{"formula": "MoSTe", "sg": "C2/m", "xc": "r2SCAN+rVV10", "ΔEf [eV per atom]": -0.45}